formula & space group & functional & mean free path of conduction electrons at room temperature with the r2SCAN meta-GGA [nm] \\
\hline
tetragonal ordered Mg$_{0.5}$Zn$_{0.5}$Ag & P4/mmm & phonons alone in r²SCAN, at 300 K & 19.0 \\
hexagonal LaAu$_2$ & P6/mmm & phonons alone in r²SCAN, at 300 K & 4.6 \\
hexagonal Zr$_6$PtBi$_2$ & P-62m & phonons alone in r²SCAN, at 300 K & 4.2 \\
InPb & P4/nmm & phonons alone in r²SCAN, at 300 K & 3.9 \\
tetragonal TiCoAl$_5$ & P4/mmm & phonons alone in r²SCAN, at 300 K & 14.1 \\
Li2PdPtH2 & Cmmm & phonons alone in r²SCAN, at 300 K & 25.3 \\
hexagonal YbCdPb & P6$_3$mc & phonons alone in r²SCAN, at 300 K & 14.8 \\
Zr2CAs & P63/mmc & phonons alone in r²SCAN, at 300 K & 3.7 \\
tetragonal PdPtZn$_2$ & P4/mmm & phonons alone in r²SCAN, at 300 K & 34.8 \\
cubic Lu$_2$RuZn & Fm-3m & phonons alone in r²SCAN, at 300 K & 8.0 \\
tetragonal ThPd$_2$Be$_2$ & I4/mmm & phonons alone in r²SCAN, at 300 K & 5.4 \\
tetragonal CaZnGeH & P4/nmm & phonons alone in r²SCAN, at 300 K & 7.4 \\
cubic LiHfRh$_2$ & Fm-3m & phonons alone in r²SCAN, at 300 K & 15.4 \\
CrB-type NiB & - & phonons alone in r²SCAN, at 300 K & 12.2 \\
LiMgIrAl & P4/nmm & phonons alone in r²SCAN, at 300 K & 14.7 \\
tetragonal CaRh$_2$Si$_2$ & I4/mmm & phonons alone in r²SCAN, at 300 K & 15.7 \\
hexagonal LuNbB$_4$ & P6/mmm & phonons alone in r²SCAN, at 300 K & 23.7 \\
antifluorite Ir$_2$P & - & phonons alone in r²SCAN, at 300 K & 24.4 \\
monoclinic La$_3$Ni$_4$Ga$_2$ & C2/m & phonons alone in r²SCAN, at 300 K & 2.1 \\
monoclinic LiPt$_2$Cu & P2/m & phonons alone in r²SCAN, at 300 K & 22.3 \\
orthorhombic YbGa & Cmcm & phonons alone in r²SCAN, at 300 K & 4.6 \\
ZrMoP & P-62m & phonons alone in r²SCAN, at 300 K & 6.0 \\
LiRh4AlGe2 & R-3m & phonons alone in r²SCAN, at 300 K & 23.7 \\
hexagonal Ru$_3$B$_5$ & P-6m2 & phonons alone in r²SCAN, at 300 K & 15.5 \\
tetragonal Ba$_2$AgO$_2$I$_2$ & I4/mmm & phonons alone in r²SCAN, at 300 K & 5.3 \\
hexagonal PtPb & - & phonons alone in r²SCAN, at 300 K & 7.3 \\
hexagonal TaP & P-6m2 & phonons alone in r²SCAN, at 300 K & 26.7 \\
trigonal Y$_2$PBr$_2$ & P-3m1 & phonons alone in r²SCAN, at 300 K & 9.6 \\
rhombohedral ScHfC$_2$ & R-3m & phonons alone in r²SCAN, at 300 K & 10.1 \\
tetragonal Pd$_5$HgSb & P4/mmm & phonons alone in r²SCAN, at 300 K & 18.4 \\
HfTiZnB2 & Amm2 & phonons alone in r²SCAN, at 300 K & 15.4 \\
tetragonal PtCu$_2$Zn & P4/mmm & phonons alone in r²SCAN, at 300 K & 29.7 \\